According to LAK on r²SCAN geometries, a Zn atom (bonded to 4 O; 3.93 Å from the defect) at an O vacancy holding one H (charge +1; as H on metal; the missing O was bonded to 4 Zn; nearest metals Zn at 1.9 Å, Zn at 2.0 Å, Zn at 2.0 Å, Zn at 3.0 Å and Zn at 3.5 Å) in a-In-Zn-O (cation ratio In:Zn = 1:3) (remark: such values missed their lab check; a learned potential made the glass; the sign means little, as η is near 1) has a quadrupole coupling C_Q of ⁶⁷Zn of -22.3 MHz. At the r2SCAN meta-GGA level, a Zn atom (neighbours O at 1.89 and 1.98 Å; H at 1.66 and 1.80 Å; nearest metal Zn at 2.72 Å; 1.66 Å from the defect) at an O vacancy holding two H (charge 0; as two H on metals; the missing O was bonded to 4 Zn; nearest metals Zn at 1.7 Å, Zn at 2.0 Å, Zn at 2.1 Å, Zn at 2.6 Å and In at 3.1 Å) in amorphous In-Zn oxide (In:Zn = 1:5) (remark: such values missed their lab check; a learned potential made the glass) shows a quadrupole coupling C_Q of ⁶⁷Zn of -26.9 MHz and a field-gradient asymmetry η of 0.88.